Calculated properties

crystal & space group & system & theory & calculated bandgap [eV] \\
\hline
ordered Cd0.5Hg0.5Te & P21/c & 2D form, 3L & LDA (VWN) & 0.68 \\
ErPdBi & F-43m & - & DFT (PBEsol) & 0.00 \\
(110)-oriented Ag2 Sc1 Y3 surface & P4/mmm & 10.0 Å thick film & HSE03 & 0.00 \\
F1 Ga1 S1 & P3m1 & 2D form, 4L & HISS & 0.00 \\